Simulation summary

Formula  Symmetry  System  Theory  Electronic DOS in a window of about ±0.2 eV centered on the Fermi energy [states/eV per atom]  Mean Fermi speed [10⁵ m/s]
HfMoCN  P3m1, trigonal  (0001)-plane biaxial strain: -3.6%, cell clamped out of plane  optB86b-vdW  0.773  2.977